DFT results

## trigonal GaIn2P3 in P3m1, ε_biax = -0.75% in the (0001) plane
PBEsol results
volume: 23.4 A^3/atom

## N2S3O in Cc, at 4 GPa
HSE06+D3(BJ) results
calculated bandgap: 2.89 eV

## trigonal CdSr2O3 in P-3m1
r2SCAN results
calculated minimum vertical band gap: 2.906 eV

## tetragonal barium indate (Ba2In2O5) in P4/mmm
SevenNet-l3i5 (machine-learned potential) results
frequency of the lowest Γ-point optical mode (negative values denote imaginary frequencies): 15.19 cm⁻¹

## cubic RbCsTe in F-43m
PBEsol results
remark: without LO-TO splitting
highest-frequency Γ mode without LO–TO splitting: 78 cm⁻¹

## tetragonal BiLuO2I2 in P4mm
r2SCAN+D3(BJ) results
electron band mass: 0.27 m₀

## AlB2-type calcium disilicide in P6/mmm
HSE06 results
remark: doubtful: it includes the strain energy of another functional's geometry
E_form: -0.25 eV/atom
measured: CaSi2 (C12, R-3m): formation enthalpy -151 kJ/mol (298 K)

## Cd2Hg2ZnTe5 in Imm2
PET-OMat-S (machine-learned potential) results
modulus of rigidity (Hill average): 15.13 GPa
VRH Young's modulus: 39.60 GPa
polycrystalline Poisson's ratio ν (Hill average): 0.309
polycrystalline longitudinal sound velocity: 2.950 km/s
aggregate shear-wave velocity V_S: 1.552 km/s
θ_D from elastic constants: 157.7 K

## monoclinic ordered Sr0.5Ca1.5CdO3 in C2
MACE-MPA-0+D3(BJ) (machine-learned potential) results
modulus of rigidity (Hill average): 61.21 GPa
VRH Young's modulus: 154.7 GPa
Γ-point frequency of the computational cell's topmost phonon branch: 458.3 cm⁻¹
formation energy referenced to the C2/m phases of SrCa5O6 and SrCd5O6: -15.93 meV per atom
polycrystalline Poisson's ratio ν (Hill average): 0.264
polycrystalline longitudinal sound velocity: 6.053 km/s

## hexagonal Sn4GaZnMn6 in P6/mmm
optB86b-vdW results
remark: doubtful: it includes the strain energy of another functional's geometry
E_form: 0.10 eV/atom

## cubic YAl3 in Pm-3m, lattice fixed to that of Mg3Y
HSE12 results
near-Fermi-level density of states (DOS, window half-width ≈ 0.2 eV): 0.559 states/eV per atom

## monoclinic SnAl4O8 in C2/m
LDA results
remark: doubtful: it includes the strain energy of another functional's geometry
E_form: -3.11 eV/atom

## tetragonal Cu2MgGeTe4 in I-42m, ε_biax = +1.5% in the (001) plane
r2SCAN results
calculated minimum vertical band gap: 0.332 eV

## tetragonal RhIrMo2 in P4/mmm, ε_biax = +1.6% in the (001) plane
r2SCAN-L results
volume: 15.1 A^3/atom

## BeCd2Se3 in P3m1
revM11 results
calculated bandgap: 6.30 eV

## Ag2Si in P4/nmm
r2SCAN results
near-Fermi-level density of states (DOS, window half-width ≈ 0.2 eV): 0.395 states/eV per atom